DFT results

formula & system & theory & remark & isotropic hyperfine constant a(²⁹Si) [MHz] & silicon-29 dipolar hyperfine coupling constant (A∥ − A_iso)/2 [MHz] \\
\hline
4H-silicon carbide & Nb_Si defect, 4H polytype, charge 0, spin 1/2, on the quasi-cubic site of Si, about C1 symmetry, nucleus: Si with 4 C at 1.86 to 1.91 Å, 3.03 Å from the atom with the most spin & DD-PBE0 on HSE06 geometries & not fully relaxed; the isotropic part lacks core polarization & -61.3 & -1.66 \\
c-silicon & Se_Si-Pt_Si associate, charge +1, spin 1/2, about C1 symmetry, nucleus: Si with 1 Pt at 2.32 Å and 3 Si at 2.33 to 2.41 Å, 2.32 Å from the atom with the most spin & r2SCAN on HSE06 geometries & sensitive to the k-mesh; rough, as it's sensitive to the k-mesh; the isotropic part lacks core polarization & -46.4 & -9.48 \\